Calculated properties

Q: What does r2SCAN give for La2PtPdAsP [Cm]?
A: The average distance d_avg from P to the 3 nearest atoms is 2.433 Å and the average distance d_avg from As to the 3 nearest atoms is 2.556 Å.

Task: estimate the r2SCAN result for C-site P (next to 4 Hf and 2 Zr) in hafnium zirconium carbide (HfZr2C3) [I4/mmm] (1 out of 15).
Answer: ΔE_sub 0.09 eV